| crystal | case | theory | remark | a_iso(¹⁴N) [MHz] | dipolar hyperfine coupling T of ¹⁴N (A∥ = A_iso + 2T) [MHz] |
|---|---|---|---|---|---|
| beta-Si₃N₄ | iron interstitial, charge -2, spin 1, about Cs symmetry, nucleus: N with 3 Si at 1.75 to 1.79 Å, 2.45 Å from the atom with the most spin | r²SCAN on HSE06 geometries | in a test radical the isotropic part was over 25% off the all-electron value | 2.11 | 0.57 |